DFT results

Q: What does r2SCAN meta-GGA give for a hole trapped by its own lattice distortion in chalcopyrite CuBS2 (remark: no self-trapped carrier was found)?
A: The self-trapping energy EST is 0.00 eV.